Calculated properties

With PBEsol, we obtain for TaW3C2N2 [Pmm2] (+1% biaxial strain in the (001) plane) a longest distance from N to its first shell of neighbours of 2.227 Å and a strain normal to the (001) plane of -0.527 %.
With PBE+D3(BJ), we obtain for Sn3S5Se [P3m1] (-2.25% biaxial strain in the (0001) plane) a strain normal to the (0001) plane of 1.933 %.
With MACE-MPA-0 (machine-learned potential), we obtain for Na2PO8Cl [P3] (-1.5% uniaxial strain along [0001]) a volume of 24.7 Å³ per atom.
With LDA, we obtain for AlPTe4 [I222] (remark: doubtful) a density of states within about 0.2 eV of the Fermi level of 0.305 states/eV per atom.
Calculations on MnHgSSe [P3m1] (at 1 GPa) with PBEsol (remark: doubtful) yield a density of states within about 0.2 eV of the Fermi level of 0.097 states/eV per atom and a spin polarisation near the Fermi level of 3.45 %.
With PBEsol, we obtain for Ga3PAs2 [P3m1] a formation energy of -0.33 eV per atom.
Calculations on SrCdF4 [R-3m] with GLLB-SC yield a mean electron effective mass of 0.66 electron masses.
Calculations on In4Ga3As7 (indium gallium arsenide) [R3m] with SevenNet-l3i5+D3(BJ) (machine-learned potential) (remark: without LO-TO splitting) yield a highest zone-center phonon frequency of 237 cm⁻¹.
With r2SCAN, we obtain for NbPtTe4 (niobium platinum telluride) [C2/m] (remark: doubtful: it includes the strain energy of another functional's geometry) a formation energy of -0.31 eV per atom.
With PET-OMat-S (machine-learned potential), we obtain for Sc2YAlN4 (scandium yttrium aluminum nitride) [Cm] a formation energy of -1.61 eV per atom.
Calculations on In4GaAlP6 (indium gallium aluminum phosphide) [Cm] (-1.5% uniaxial strain along [100]) with HSE06 yield a calculated band gap of 1.95 eV.
With PBEsol, we obtain for ScGa3O6 (scandium gallium oxide) [Cm] (+2% biaxial strain in the (001) plane) a volume of 10.8 Å³ per atom.